At the DD-PBE0 on HSE06 geometries level, Va<sub>O</sub>–Va<sub>O</sub> in baddeleyite (ZrO<sub>2</sub>) (charge +1, spin 1/2, on the O site with 4 Zr at a mean 2.21 Å and the O site with 3 Zr at a mean 2.09 Å, about C1 symmetry, nucleus: Zr with 7 O at 2.06 to 2.27 Å, 3.41 Å from the atom with the most spin) (remark: hardly checked against measurements for such a metal; much of the isotropic part may be the PAW potential's error; the isotropic part is numerically unsure by about 3 MHz; the orbital term is left out, and may be large; the isotropic part lacks core polarization) shows an isotropic component of the ⁹¹Zr hyperfine tensor of -6.83 MHz.